{"compound": "α-GaN", "system": "(Be_Ga + F_N) complex, charge +1, Cs symmetry, local vibrational mode: the 5th highest of 5, in a phonon gap", "method": "DFT-r2SCAN", "mode kinetic energy fraction on N at 1.71 Å from the defect's Be": 0.32, "fraction of the mode's kinetic energy localized on the defect's Be atom": 0.26, "mode kinetic energy fraction on N at 1.70 Å from the defect Be atom (higher value of 2 such neighbors)": 0.10, "fraction of the mode's kinetic energy on an N atom 1.70 Å from the defect's Be (smaller fraction of 2 such atoms)": 0.10, "angle between the c axis and the displacement of the defect Be atom [degrees]": 3}
{"compound": "zinc blende AsGa", "space_group": "#216", "system": "(B_Ga + V_Ga) complex, charge -1, Cs symmetry, local vibrational mode: the 3rd highest of 3", "method": "DFT-r2SCAN", "fraction of the mode's kinetic energy localized on the defect's B atom": 0.93, "mode kinetic energy fraction on As at 2.17 Å from the defect's B": 0.03, "angle between ⟨100⟩ and the displacement of the defect B atom [degrees]": 21}
{"compound": "4H-SiC", "space_group": "P63mc", "system": "Al on Si's site next to interstitial O, 4H polytype, charge +1, Cs symmetry, local vibrational mode: the highest of 4, mainly a stretch of C-O", "method": "DFT-r2SCAN", "fractional contribution to the mode kinetic energy from a C neighbour 1.33 Å away from the O of the defect": 0.56, "fraction of the mode's kinetic energy localized on the defect's O atom": 0.40, "angle between the c axis and the displacement of the defect O atom [degrees]": 42}
{"compound": "zinc blende CdTe", "system": "(Na_Cd + Hᵢ) complex, charge 0, C3v symmetry, local vibrational mode: the 3rd highest of 4, 2-fold degenerate", "method": "DFT-r2SCAN", "3rd largest fractional contribution to the mode kinetic energy among the 3 Cd neighbors 3.23 Å away from the Na of the defect": 0.03}
{"compound": "cubic Y2O3", "space_group": "Ia-3", "system": "F on O's site next to interstitial H, charge 0, C1 symmetry, local vibrational mode: the 2nd highest of 3", "method": "DFT-r2SCAN", "fraction of the mode's kinetic energy localized on the defect's H atom": 0.97, "angle between ⟨110⟩ and the displacement of the defect H atom [degrees]": 6}
{"compound": "zinc blende InP", "space_group": "#216", "system": "(P_In + Se_P) complex, charge +1, C3v symmetry, local vibrational mode: the 2nd highest of 5", "method": "DFT-r2SCAN", "remark": "may lie within the host's longitudinal optical band", "fraction of the mode's kinetic energy localized on the defect's P atom": 0.23, "mode kinetic energy fraction on the largest contributor of the 3 P neighbors 2.27 Å from the defect's P": 0.21, "mode kinetic energy fraction on the 2nd largest contributor of the 3 P neighbors 2.27 Å from the defect's P": 0.19, "weight in the mode's kinetic energy distribution (KED) of a single P at 2.27 Å from the defect P, 3rd highest of 3 such atoms": 0.18, "angle between ⟨111⟩ and the displacement of the defect P atom [degrees]": 3}
{"compound": "hexagonal GeO₂", "system": "(F_O + Si_Ge) complex, charge +1, C1 symmetry, local vibrational mode: the 8th highest of 9, in a phonon gap", "method": "DFT-r2SCAN", "fraction of the mode's kinetic energy on a nearby Ge atom (smaller contribution of 2 such atoms)": 0.03}
{"compound": "zinc blende SZn", "system": "S_Zn, charge +2, Cs symmetry, local vibrational mode: the highest of 3 found about its light atoms, mainly a stretch of S-S", "method": "DFT-r2SCAN", "remark": "the structure may be metastable in r2SCAN; the ground state's spin is unsure; the defect has a further local mode, which wasn't calculated", "mode kinetic energy fraction on S at 1.98 Å from the defect's S": 0.49, "fraction of the mode's kinetic energy localized on the defect's S atom": 0.49, "angle between ⟨100⟩ and the displacement of the defect S atom [degrees]": 6}
{"compound": "cubic C", "space_group": "#227", "system": "(Ge_C + Cᵢ) complex, charge +1, C1 but nearly Cs symmetry, local vibrational mode: the 2nd highest of 3 found about its light atoms", "method": "DFT-r2SCAN", "fraction of the mode's kinetic energy localized on the defect's C atom": 0.47, "fraction of the mode's kinetic energy on one C atom 1.35 Å from the defect C atom": 0.29, "fraction of the mode's kinetic energy on one C atom 1.39 Å from the defect C atom": 0.14, "fraction of the mode's kinetic energy on one C atom 1.30 Å from the defect C atom": 0.07, "angle between ⟨111⟩ and the displacement of the defect C atom [degrees]": 15}
{"compound": "cubic CaF₂", "space_group": "#225", "system": "(Fᵢ + Hᵢ) complex, charge 0, C3v symmetry, local vibrational mode: the 2nd highest of 4, a bend or wag of H across its bond to F, 2-fold degenerate", "method": "DFT-r2SCAN", "fraction of the mode's kinetic energy localized on the defect's H atom": 0.98}
{"compound": "cubic O₃Sc₂", "system": "(Mg_Sc + N_O) complex, charge +3, C1 symmetry, local vibrational mode: the 2nd highest of 2, an asymmetric O-N-O stretch", "method": "DFT-r2SCAN", "fraction of the mode's kinetic energy localized on the defect's N atom": 0.58, "mode kinetic energy fraction on O at 1.39 Å from the defect's N": 0.29, "mode kinetic energy fraction on O at 1.34 Å from the defect's N": 0.07, "angle between ⟨111⟩ and the displacement of the defect N atom [degrees]": 21}
{"compound": "cubic AlAs", "system": "(C_As + V_As) complex, charge 0, Cs symmetry, local vibrational mode: the 5th highest of 11 found about its light atoms, mostly of atoms other than the defect's C, in a phonon gap", "method": "DFT-r2SCAN", "remark": "the defect has a further local mode, which wasn't calculated", "fraction of the mode's kinetic energy on a nearby Al atom": 0.22, "kinetic energy distribution (KED) fraction for the most strongly contributing of 3 Al atoms located 2.04 Å from the defect C": 0.20, "mode kinetic energy fraction on Al at 2.04 Å from the defect C atom (2nd highest value among 3 such neighbors)": 0.16, "mode kinetic energy fraction on Al at 2.04 Å from the defect C atom (3rd highest value among 3 such neighbors)": 0.03}
{"compound": "α-Al2O3", "space_group": "R-3c", "system": "C on Al's site next to Si on Al's site, charge -1, C1 symmetry, local vibrational mode: the highest of 5", "method": "DFT-r2SCAN", "fraction of the mode's kinetic energy localized on the defect's C atom": 0.68, "mode kinetic energy fraction on O at 1.42 Å from the defect's C": 0.13, "fraction of the mode's kinetic energy localized on the defect's Si atom": 0.10, "mode kinetic energy fraction on O at 1.45 Å from the defect's C": 0.07, "angle between the c axis and the displacement of the defect C atom [degrees]": 34}
{"compound": "hexagonal La₂O₃", "space_group": "#164", "system": "(Al_La + Ge_La) complex, charge -3, at a 4-fold site of O, C1 symmetry, local vibrational mode: the 4th highest of 4", "method": "DFT-r2SCAN", "fraction of the mode's kinetic energy localized on the defect's Al atom": 0.30, "mode kinetic energy fraction on O at 1.80 Å from the defect Al atom (higher value of 2 such neighbors)": 0.28, "fraction of the mode's kinetic energy on an O atom 1.80 Å from the defect's Al (smaller fraction of 2 such atoms)": 0.17, "mode kinetic energy fraction on O at 1.79 Å from the defect's Al": 0.09, "mode kinetic energy fraction on O at 1.75 Å from the defect's Al": 0.03, "angle between the c axis and the displacement of the defect Al atom [degrees]": 35}
{"compound": "wurtzite AlN", "space_group": "#186", "system": "(Ge_Al + Nᵢ) complex, charge -2, Cs symmetry, local vibrational mode: the 2nd highest of 2", "method": "DFT-r2SCAN", "remark": "may lie within the host's longitudinal optical band", "fraction of the mode's kinetic energy localized on the defect's N atom": 0.44, "fraction of the mode's kinetic energy on an N atom 2.46 Å from the defect N (larger fraction of 2 such atoms)": 0.18, "mode localization by kinetic energy fraction on the more weakly participating of 2 N neighbors 2.46 Å from the defect's N": 0.17, "mode kinetic energy fraction on N at 2.38 Å from the defect's N": 0.04, "fractional contribution to the mode kinetic energy from a Ge neighbour 1.77 Å away from the N of the defect": 0.03, "angle between the c axis and the displacement of the defect N atom [degrees]": 40}
{"compound": "HfO₄Zr", "space_group": "#7", "system": "(Mg_Hf + N_O) complex, polar orthorhombic phase, Hf and Zr in alternate (001) planes, charge -1, at a 3-fold site of O, C1 symmetry, local vibrational mode: the only one, mainly a stretch of O-N", "method": "DFT-r2SCAN", "remark": "may lie within the host's longitudinal optical band", "fraction of the mode's kinetic energy localized on the defect's N atom": 0.61, "mode kinetic energy fraction on O at 1.52 Å from the defect's N": 0.34}
{"compound": "zinc-blende GaSb", "space_group": "F-43m", "system": "vacancy of Sb next to interstitial H, charge +2, C3v symmetry, local vibrational mode: the highest of 2, mainly a stretch of Ga-H", "method": "DFT-r2SCAN", "fraction of the mode's kinetic energy localized on the defect's H atom": 0.99, "angle between ⟨111⟩ and the displacement of the defect H atom [degrees]": 0}
{"compound": "2H-Se₂W", "space_group": "#194", "system": "(Nb_W + Hᵢ) complex, 2H polytype, at the measured lattice, charge 0, C2v symmetry, local vibrational mode: the 3rd highest of 4", "method": "DFT-r2SCAN", "fraction of the mode's kinetic energy localized on the defect's H atom": 0.99, "angle between the c axis and the displacement of the defect H atom [degrees]": 0}
{"compound": "orthorhombic HfO₂", "space_group": "#29", "system": "(Si_Hf + Si_Hf) complex, charge -2, C1 symmetry, local vibrational mode: the highest of 7", "method": "DFT-r2SCAN", "fraction of the mode's kinetic energy on the defect Si atom that is closer to its nearest O": 0.36, "mode kinetic energy fraction on O at 1.66 Å from the defect's Si": 0.28, "mode kinetic energy fraction on O at 1.63 Å from the defect's Si": 0.22, "mode kinetic energy fraction on O at 1.69 Å from the defect's Si": 0.03, "mode kinetic energy fraction on O at 1.64 Å from the defect's Si": 0.03, "E_kin(atom)/E_kin(mode) for the defect Si farther from its nearest O": 0.02}
{"compound": "zinc blende TeZn", "system": "(Hᵢ + Hᵢ) complex, charge 0, nearly D2d symmetry, local vibrational mode: the 3rd highest of 4, mainly a rattling of the whole H2 molecule", "method": "DFT-r2SCAN", "mode kinetic energy fraction on one of the two defect H atoms": 0.50, "fraction of the mode's kinetic energy on the other of the two defect H atoms": 0.49, "vibration angle from a ⟨100⟩ direction for one of the two defect H atoms [degrees]": 5}
{"compound": "anatase (O₂Ti)", "system": "(Al_Ti + N_O) complex, charge +4, C1 symmetry, local vibrational mode: the 4th highest of 4, mostly of atoms other than the defect's N and Al", "method": "DFT-r2SCAN", "remark": "the structure may be metastable in r2SCAN; may lie within the host's longitudinal optical band", "mode kinetic energy fraction on O at 1.74 Å from the defect's Al": 0.45, "fraction of the mode's kinetic energy localized on the defect's Al atom": 0.08, "fraction of the mode's kinetic energy on a nearby O atom": 0.07, "mode kinetic energy fraction on O at 1.82 Å from the defect's Al": 0.04}
{"compound": "zinc blende GeSi", "system": "(B_Ge + V_Si) complex, an ordered alloy, charge +1, C3v symmetry, local vibrational mode: the 4th highest of 4, 2-fold degenerate, in a phonon gap", "method": "DFT-r2SCAN", "squared amplitude of the normalized mass-weighted eigenvector on a nearby Ge atom (3rd largest value among 6 such atoms)": 0.04, "fractional contribution of a nearby germanium atom to the kinetic energy of the mode (4th highest of 6 such contributions)": 0.04, "fractional contribution of a nearby germanium atom to the kinetic energy of the mode (5th highest of 6 such contributions)": 0.03, "fractional contribution of a nearby germanium atom to the kinetic energy of the mode (6th highest of 6 such contributions)": 0.03}
{"compound": "diamond-cubic Ge", "space_group": "#227", "system": "(B_Ge + Si_Ge) complex, at the measured lattice, charge -1, C3v symmetry, local vibrational mode: the 3rd highest of 4, 2-fold degenerate", "method": "DFT-r2SCAN", "fraction of the mode's kinetic energy localized on the defect's Si atom": 0.78, "fraction of the mode's kinetic energy on a Ge atom 2.45 Å from the defect's Si atom (largest fraction among 3 such atoms)": 0.06, "kinetic energy fraction of the mode localized on the 2nd largest contributor of the 3 Ge neighbors at 2.45 Å from the defect Si": 0.06, "3rd largest fractional contribution to the mode kinetic energy among the 3 Ge neighbors 2.45 Å away from the Si of the defect": 0.06}
{"compound": "monoclinic ZrO2", "space_group": "P21/c", "system": "Si on Zr's site next to Sr on Zr's site, charge -2, C1 symmetry, local vibrational mode: the 2nd highest of 3, mainly a stretch of O-Si", "method": "DFT-r2SCAN", "remark": "the structure may be metastable in r2SCAN", "mode kinetic energy fraction on O at 1.63 Å from the defect's Si": 0.60, "fraction of the mode's kinetic energy localized on the defect's Si atom": 0.30}